Simulation summary

| Compound | Space group | Method | Result |
|---|---|---|---|
| PbAuF₅ | C2/c | r2SCAN+rVV10 | electron mass (at 11° from [101]) 0.84 m_e; electron mass (along b) 1.1 m_e; electron mass (at 19° from [10−1]) 12 m_e |
| Sr₃Cu₄Ga₄ | Immm | r2SCAN | absorption of a small sphere in water (400 to 700 nm) 35 μm²/μm³; absorption of a small sphere in water (700 to 1350 nm) 5.9 μm²/μm³ |
| SrMg7Zn5 | Imm2 | r2SCAN | energy of formation -0.1 eV/atom |
| Ba₃MgTc₂O₉ | P-3m1 | r2SCAN | mean Bader charge (Ba) 1.59 e; mean Bader charge (Mg) 1.77 e; mean Bader charge (Tc) 2.28 e; mean Bader charge (O) -1.23 e |
| Na₂AlVF₇ | Imma | r2SCAN+U | electron density of states mass 0.60 m_e; effective density of conduction states at 300 K 1.2e+19 per cm³; distance to the next conduction band of its spin 1.62 eV; distance to the next valence band of its spin 0.00 eV |
| C₂HN₃ | Cmc2₁ | HSE06 | calculated least direct gap 6.45 eV; calculated band gap with spin-orbit coupling 6.10 eV |
| CaS₂O₃·6H₂O | P-1 | HSE06 | calculated least direct gap 5.79 eV; calculated band gap with spin-orbit coupling 5.76 eV |
| Sr₂LaInN | P4/mmm | r2SCAN+rVV10 | mean Bader charge (Sr) 1.29 e; mean Bader charge (La) 1.41 e; mean Bader charge (In) -2.08 e; mean Bader charge (N) -1.92 e |
| EuNiO3 | Pnma | r2SCAN+U | net moment 1.4 μB/atom |
| Ti₄IrAg | P4/mmm | r2SCAN | states at the Fermi level 0.51 per eV per atom |
| La6N3SeS2 | C2/m | r2SCAN | reflectance (450 nm) 21 %; reflectance (550 nm) 10 %; reflectance (633 nm) 6 %; reflectance (650 nm) 9 % |
| Y₂Pd₄CuGa₃ | P-4m2 | r2SCAN | mean Bader charge (Y) 1.79 e; mean Bader charge (Pd) -0.96 e; mean Bader charge (Cu) -0.11 e; mean Bader charge (Ga) 0.12 e |
| Mg6ZnFeO8 | Cmmm | r2SCAN+U | distance to the next valence band of its spin 0.61 eV |
| LaPd | Cmcm | r2SCAN | elastic constant (C11) 93.9 GPa; elastic constant (C12) 55.8 GPa; elastic constant (C13) 57.2 GPa; elastic constant (C22) 86.3 GPa; elastic constant (C23) 68.8 GPa; elastic constant (C33) 90.8 GPa |
| AgPb₄O₄Cl | P4/n | HSE06 | calculated least direct gap 3.42 eV; calculated band gap with spin-orbit coupling 2.91 eV; calculated least direct gap with spin-orbit coupling 3.31 eV |
| AgAu8Ga2 | C2/m | r2SCAN | mean Bader charge (Ag) 0.28 e; mean Bader charge (Au) -0.23 e; mean Bader charge (Ga) 0.76 e |